Calculated properties

gallium dangling bond back-bonded to three nitrogen atoms near the interface of SiO2 on polar Al0.25Ga0.75N faces, 0.6 Å into the Al0.25Ga0.75N from interface 1, the metal face, (0001), of Al0.25Ga0.75N against SiO2, total charge 0, reaction: Ga-H + HF → Ga-F + H2
functional: r2SCAN+rVV10
remark: one path at one site in one model; may include a change elsewhere in the stack; not checked against measurements
reaction energy referenced to isolated reactants, with the products fully separated: -0.85 eV

a bilayer of GaSe-type Ga2SSe (S-Ga-Ga-Se from the bottom) on ZrS2 sliding from AbC AbbA to AbC BccB stacking, sites lettered from the bottom, anions in capitals, strained to a common lattice
functional: r2SCAN+rVV10
remark: not checked against measurements
interlayer binding energy (in AbC AbbA stacking): 16.21 meV/Å²
energy barrier to sliding out of AbC AbbA stacking: 20.60 meV per unit cell
area-normalised sliding barrier out of AbC AbbA stacking: 1.766 meV/Å^2
sliding barrier per unit cell out of AbC BccB stacking: 8.07 meV per unit cell

uncovered (110) face of molybdenum, band of the umbrella of CH3 bonded to C (mixed with the antisymmetric deformation of CH3 bonded to C; the higher in wavenumber of 2 such; one mode per cell) at the reacting site before the step Et* + H* → C2H6 (earlier: C2H6 dissociates at a bond to H), 1.1 nm² supercell
functional: DFT (PBEsol)
remark: such values missed their lab check in r2SCAN+rVV10
harm. freq.: 1557 cm^-1

a C vacancy near the interface of SiO2 on the polar faces of 4H-SiC (model 3), 3.8 Å into the 4H-SiC from interface 1, the Si face, (0001), of 4H-SiC against SiO2, at a site bonded to 4 Si
functional: hybrid DFT (HSE06)
remark: one site in one model
net spin moment of the cell at charge +2: 0.00 μ_B
smallest Si-Si interatomic distance across the vacant site (charge state +2): 3.23 Å